Q: What does rev-vdW-DF2 give for the elementary step H2* → 2H* on Mo(110) with an O precoverage of 8.0 × 10¹⁴ atoms/cm² (supercell area of 1.12 nm²) (remark: this method missed its lab check on clean surfaces' barriers; getting through the layer probably has a higher barrier; it binds differently on the clean surface; the top lies below the separated reactants or products)?
A: The ΔEa,app (covered − clean), with gas-phase reference states is 0.22 eV.